## amorphous phase of In-Ga-Zn-O with 1:2:1 cation stoichiometry, Ga atom (bonded to 4 O; to 5 O without the defect; 3.63 Å from the defect) at an O vacancy with one H 3.3 Å away (charge -1; as H on metal; the missing O was bonded to 2 Ga and 1 Zn; the metals nearest to the vacant site are In at 1.5 Å, Ga at 1.8 Å, Zn at 2.1 Å, In at 3.2 Å and Ga at 3.3 Å)
HSE06 on r²SCAN geometries results
remark: such values missed their lab check; a learned potential made the glass; metals trap two of the electrons, and in HSE06 such forms are almost never as stable as charge +1
⁷¹Ga quadrupolar coupling constant C_Q: 16.2 MHz

## amorphous oxide of Ga and Zn in the atomic ratio 5:1, Ga atom (bonded to 4 O at 1.83 to 1.89 Å), quenched structure 6, no defects
LAK on r²SCAN geometries results
remark: such values missed their lab check; a learned potential made the glass
⁷¹Ga quadrupolar coupling constant C_Q: 27.0 MHz